* K8SrPo6 in I-42m: r2SCAN+rVV10 worst-axis resistivity scaling figure of merit ρ0 × λ 377 ×10⁻¹⁶ Ω m²
* SnY2LaC in P4/mmm: r²SCAN worst-axis resistivity scaling figure of merit ρ0 × λ 26.4 ×10⁻¹⁶ Ω m²